Ga$_5$AlN$_3$As$_3$ (space group No. 156), +2.4% biaxial strain in the (0001) plane, other dimensions held | DFT (r2SCAN) | mean distance to the nearest neighbour: 2.117 Å | shortest distance from N to its first shell of neighbours: 1.966 Å | longest distance from N to its first shell of neighbours: 2.175 Å
Sr$_2$NiAg (space group No. 194), on the lattice of Sr2NiCu | DFT (r2SCAN) | mean distance to the nearest neighbour: 2.808 Å | mean distance from the Ag site to its 3 nearest neighbours: 2.422 Å
SbInO3 (space group Pnma), +3.6% shear strain between [010] and [001] | hybrid DFT (HSE06) | mean distance to the nearest neighbour: 2.052 Å | shortest distance from Sb to its first shell of neighbours: 2.004 Å | longest distance from Sb to its first shell of neighbours: 2.051 Å
Mg$_2$AlSbN$_4$ (space group No. 31), +1.5% uniaxial strain along [001], other dimensions held | hybrid DFT (HSE06) | mean distance to the nearest neighbour: 1.955 Å | shortest distance from Mg to its first shell of neighbours: 2.068 Å | longest distance from Mg to its first shell of neighbours: 2.129 Å
ordered In$_{0.75}$Ga$_{0.25}$Se$_{0.75}$S$_{0.25}$ (space group No. 160), +1.2% shear strain between [11-20] and [0001] | r2SCAN+D3(BJ) | mean distance to the nearest neighbour: 2.568 Å | shortest distance from Se to its first shell of neighbours: 2.509 Å | longest distance from Se to its first shell of neighbours: 2.621 Å
Co$_2$Pb$_5$ (space group No. 166), on the lattice of Pt2Pb5 | DFT (r2SCAN) | mean distance to the nearest neighbour: 2.873 Å | mean distance from the Co site to its 8 nearest neighbours: 2.893 Å
Cs$_2$CuBiCl$_6$ (space group No. 139), on the lattice of Cs2CuAuCl6 | DFT (PBEsol) (remark: doubtful) | mean distance to the nearest neighbour: 2.678 Å
LuCo3CuC (space group P6/mmm), on the lattice of LaCo3CuC | DFT (r2SCAN) | mean distance to the nearest neighbour: 2.204 Å | mean distance from the Lu site to its first shell of neighbours: 3.043 Å
antiperovskite Sc3InN (space group Pm-3m), +1.5% uniaxial strain along [001], other dimensions held | DFT (r2SCAN) | mean distance to the nearest neighbour: 2.423 Å | shortest distance from Sc to its first shell of neighbours: 2.232 Å | longest distance from Sc to its first shell of neighbours: 2.265 Å
Ba$_2$Ru$_2$AsPF$_2$ (space group No. 74), +3% shear strain between [100] and [001] | DFT (r2SCAN) | mean distance to the nearest neighbour: 2.476 Å | shortest distance from As to its first shell of neighbours: 2.439 Å | longest distance from As to its first shell of neighbours: 2.451 Å
La$_2$CuP$_2$O (space group No. 12), -1.5% biaxial strain in the (001) plane, other dimensions held | DFT (r2SCAN) | mean distance to the nearest neighbour: 2.315 Å | shortest distance from P to its first shell of neighbours: 2.208 Å | longest distance from P to its first shell of neighbours: 2.301 Å
TaTi$_2$C (space group No. 65), on the lattice of HfTi2C | DFT (r2SCAN) | mean distance to the nearest neighbour: 2.150 Å | mean distance from the Ta site to its 2 nearest neighbours: 2.303 Å